Simulation summary

Calculations on the band of the rock of NH2 bonded to Si (one mode per cell) at the reacting site after the step NH3(g) → NH2* + H* (at the two atoms of one dimer (bare Si and bare Si)) on Si(001)-2×1 surface without adsorbates (cell area 2.4 nm²) with rev-vdW-DF2 (remark: the product may have lower forms) yield a harmonic wavenumber of 801 cm-1. With GGA-PBEsol, we obtain for the band of the Mo-O stretch of O bonded to Mo and Si (mixed with the Si-O stretch of O bonded to Mo and Si; one mode per cell) at the reacting site after the step O-MoCl4* + H2O → O-MoCl3(OH)* + HCl (earlier: MoCl5 binds at O-H and loses Cl as HCl) on Q³ α-cristobalite SiO₂(101) surface (4.9 SiOH nm⁻²) (cell area 1.6 nm²) (remark: such values missed their lab check in r2SCAN+rVV10; the product may have lower forms) a harmonic wavenumber of 956 cm-1.